First-principles data

- MoWTe4 (space group P-6m2): rev-vdW-DF2 volume 25.4 Å^3/atom
- Zr2SSeTe2 (space group No. 156): optB88-vdW ΔE<sub>f</sub> -1.33 eV atom⁻¹
- HfZr<sub>2</sub>N<sub>3</sub> (space group No. 12), under +4.5% shear between [100] and [010]: DFT (PBEsol) D(E) averaged from about 0.4 eV below to about 0.4 eV above E<sub>F</sub> 0.311 states/eV per atom, strain energy E<sub>s</sub> 12.24 meV per atom, tangential stress 7.317 GPa
- CaNbAsO6 (space group P312): DFT (PBE) lowest ω<sub>opt</sub>(Γ) (< 0 if imaginary) 37.86 cm^-1, ε<sub>∞</sub> (isotropic average) 4.297, isotropically averaged refractive index n(λ → ∞) 2.073, birefringence Δn (n<sub>e</sub> − n<sub>o</sub>) -0.405